Simulation summary

At the r²SCAN+rVV10 level, the Cd2AuRh3Y2(112) surface (P-4m2) shows a surface energy of 1.4 J/m².
According to r²SCAN+rVV10, the MgYPTe(102) surface (Pnma) has a surface energy of 0.8 J/m².
According to DFT (PBEsol), the Ni2FeGe3(120) surface (Pnma) has a surface energy of 1.8 J/m².
At the r²SCAN+rVV10 level, the BeMn2Ba2As2Te2(103) surface (P-4m2) shows a surface energy of 0.6 J/m².
According to r²SCAN+rVV10, the beta-tellurium(IV) oxide(106) surface (Pbca) has a surface energy of 0.3 J/m².
At the r2SCAN meta-GGA level, the CaBeC2O6(11-1) surface (C2) shows a surface energy of 0.7 J/m².
According to r2SCAN meta-GGA, the (11-20) surface of Mn2Co3Ge (R-3m) has a surface energy of 1.9 J/m².
According to r²SCAN+rVV10, the TlKBr4(120) surface (P2_12_12_1) has a surface energy of 0.2 J/m².
According to r2SCAN meta-GGA, the MoLaN3(02-21) surface (R3c) has a surface energy of 1.4 J/m².
According to r2SCAN meta-GGA, the MoMg3N4(31-1) surface (C2) (remark: may be polar) has a surface energy of 1.2 J/m².
At the r2SCAN meta-GGA level, the (02-21) surface of Th2Mn3Al (R-3m) shows a surface energy of 1.4 J/m².
At the r²SCAN+rVV10 level, the Cr3TeSe2(010) surface (Cmcm) shows a surface energy of 0.6 J/m².
At the r2SCAN meta-GGA level, the Ti2HfO(100) surface (Cmmm) shows a surface energy of 2.0 J/m².
According to r²SCAN+rVV10, the (211) surface of BaSrAu2As2 (Pnnm) has a surface energy of 0.8 J/m².
According to r²SCAN+rVV10, the NiKC13NF4(001) surface (P1) (terminated at a different atomic plane) has a surface energy of 0.2 J/m².
According to r2SCAN meta-GGA, the BiMoNb5Sb(010) surface (Pmm2) has a surface energy of 2.0 J/m².
At the r²SCAN+rVV10 level, a (111) slab of ammonium trifluorocuprate(II) (NH4CuF3) (Fdd2) shows a surface energy of 0.5 J/m².
At the r2SCAN meta-GGA level, the Bi2MnHf6(11-20) surface (P-62m) shows a surface energy of 1.4 J/m².
According to r2SCAN meta-GGA, the Pb9CuPd8CoZr9(310) surface (I-4m2) has a surface energy of 1.5 J/m².
According to r2SCAN meta-GGA, the ordered V3In0.5Ga0.5(110) surface (Pm-3) has a surface energy of 2.2 J/m².
According to r2SCAN meta-GGA, the (112) surface of Mn2GaGe (I4/mmm) has a surface energy of 0.8 J/m².
At the r²SCAN+rVV10 level, the CsAsTe(101) surface (I-4) shows a surface energy of 0.2 J/m².
At the r2SCAN meta-GGA level, the PdMn3(100) surface (Pm-3n) shows a surface energy of 1.6 J/m².
At the r²SCAN+rVV10 level, the (111) surface of Cr3Mn2 (P-421m) shows a surface energy of 2.1 J/m².